free-standing (001) slab of antipolar orthorhombic (Pbca) HfO2 with 6 cation layers, 10.0 × 5.2 × 5.0 Å indexing cell, bare, 1 Hf replaced by Al and 1 H in interstitial sites per 52 Å² cell, dopants in the top cation layer by LDA on r2SCAN+rVV10 geometries (remark: not checked against measurements) => solution energy (taking up corundum and H2O and giving off monoclinic HfO2) -1.142 eV per Al, change on doping in the vacuum-level step (face near the dopants minus far face) -0.94 eV
freestanding rutile-type SnO2 (P42/mnm) nanosheet with (110) faces and a thickness of 6 cation layers, 2×1 supercell, non-passivated, 2 Al_Sn and 1 V_O in each 43 Å² cell, dopants placed in the outermost cation layer by LDA on r2SCAN+rVV10 geometries (remark: not checked against measurements) => solution energy (taking up corundum and giving off rutile SnO2) 0.954 eV per Al, change on doping in the vacuum-level step (face near the dopants minus far face) 0.05 eV
free-standing ZrO2 slab (parent phase: monoclinic P21/c, orientation: (-111), cation layers: 6), without passivation, 1 Al and 1 F on Zr and O sites respectively, in a 44 Å² cell, dopants in the subsurface cation layer by one-shot HSE06 on r2SCAN+rVV10 orbitals and geometries (remark: not checked against measurements) => solution energy (taking up corundum and HF and giving off monoclinic ZrO2 and H2O) 0.276 eV per Al
freestanding rutile-type TiO2 (P42/mnm) nanosheet with (110) faces and a thickness of 6 cation layers, 2×1 cell, bare, 1 Al on Ti sites and 1 F on O sites per 38 Å² cell, dopants in the outermost cation layer by PBEsol on r2SCAN+rVV10 geometries (remark: not checked against measurements) => solution energy (taking up corundum and HF and giving off rutile TiO2 and H2O) -0.402 eV per Al, change on doping in the vacuum-level step (face near the dopants minus far face) -0.07 eV